Computed values

compound & case & method & remark & result \\
\hline
hydroxylated monoclinic HfO2(-111), with 2.3 terminal OH and 2.3 bridging OH per nm² & surface Hf atom (bonded to 6 O, and to F of the adsorbate; 1.5 Å below the adsorbate-free surface's top heavy atom; one of 3 alike) beside the adsorbed product of the step O-H* + WF6 → O-WF5* + HF, coverage 0.76 per nm² & r2SCAN ΔSCF on r2SCAN+rVV10 geometries & its lab check passed, but had no case like this; the product may have lower forms; less sure for a transition metal in a compound & Hf 4f7/2 chemical shift referenced to the substrate's own Hf 4f7/2 line 0.29 eV; initial-state Hf 4f7/2 chemical shift referenced to the substrate signal 0.09 eV; relaxation contribution to the Hf 4f7/2 chemical shift with respect to the substrate peak 0.20 eV \\
(101) surface of α-cristobalite SiO$_2$ with a single-silanol density of 4.9 nm⁻² & Hf atom (bonded to 4 O, and to O of the surface) of intact adsorbed Hf(OEt)4, adsorbed at a surface density of 0.61 × 10¹⁴ per cm² & r2SCAN ΔSCF on r2SCAN+rVV10 geometries & not checked against measurements; at best metastable, as a reacted form is lower; less sure for a transition metal in a compound & core-level Hf 4f7/2 binding-energy shift (relative to Hf bonded to 4 O in gaseous Hf(OEt)4) 0.17 eV; initial-state part of the Hf 4f7/2 shift (relative to Hf bonded to 4 O in gaseous Hf(OEt)4) 0.77 eV; final-state (screening) part of the Hf 4f7/2 shift (relative to Hf bonded to 4 O in gaseous Hf(OEt)4) -0.60 eV \\
β-Si$_3$N$_4$(0001) slab terminated by 6.0 NH$_2$ and 6.0 NH per square nanometer of surface & Hf atom (bonded to 4 Br, and to N of the surface) of intact adsorbed HfBr4, adsorbed at a surface density of 0.67 × 10¹⁴ per cm² & PBEsol ΔSCF on r2SCAN+rVV10 geometries & not checked against measurements; less sure, as electrons probably drifted into a level that the hole pulls down; less sure for a transition metal in a compound & Hf 4f7/2 binding energy shift relative to Hf bonded to 4 Br in gas-phase HfBr$_4$ -2.59 eV \\